HSE gives lead on the silver site in YAgAl4Ge2 [R-3m] (1 in every 4 substituted) a substitution energy of 2.48 eV.
GGA-PBEsol predicts that a (010)-oriented RhAsP surface [P21/c] (11.8 Å thick) has a theoretical band gap of 0.00 eV.